DFT results

CrNbMo<sub>2</sub>W<sub>2</sub>C<sub>6</sub> (Cm, no. 8) (-3.6% biaxial strain in the (001) plane, other dimensions held) was studied in DFT (r2SCAN), where its density of states within about 0.4 eV of the Fermi level equals 0.303 states/eV per atom and its mean in-plane stress, positive in tension equals -38.28 GPa.
Nb2CoIrNi8 (P-4m2) was studied in DFT-PBEsol, where its density of states within about 0.4 eV of the Fermi level equals 1.091 states/eV per atom, its spin polarisation near the Fermi level equals -27.25 % and its largest spin moment on one atom equals 1.444 μB.
copper germanium telluride (Cu<sub>2</sub>GeTe<sub>3</sub>) (Cm, no. 8) (Imm2 order) was studied in DFT-PBEsol, where its density of states within about 0.4 eV of the Fermi level equals 0.239 states/eV per atom.
Ag4InGa (Cmcm) (-1.5% biaxial strain in the (100) plane) was studied in HSE12s, where its density of states within about 0.4 eV of the Fermi level equals 0.192 states/eV per atom, its energy relative to the unstrained cell equals 4.373 meV/atom and its mean in-plane stress, positive in tension equals -2.513 GPa.
Within mBEEF, RuCoTi2Ge2 (Pmc21) is found to have a density of states within about 0.4 eV of the Fermi level of 0.650 states/eV per atom.
HfTi3CN2 (P1) (-2.4% uniaxial strain along [100]) was studied in vdW-DF, where its density of states within about 0.4 eV of the Fermi level equals 0.357 states/eV per atom.
Within rVV10, Sn3Se4 (P21/c) is found to have a density of states within about 0.4 eV of the Fermi level of 0.480 states/eV per atom, a shear modulus (Hill average) of 12.11 GPa, a Young's modulus (Hill average) of 32.63 GPa and a Poisson's ratio (Hill average) of 0.347.
FeAs<sub>3</sub>O<sub>7</sub> (C222<sub>1</sub>, no. 20) was studied in LDA+U (remark: not the ground state), where its density of states within about 0.4 eV of the Fermi level equals 0.244 states/eV per atom, its spin polarisation near the Fermi level equals 7.69 % and its largest spin moment on one atom equals 3.702 μB.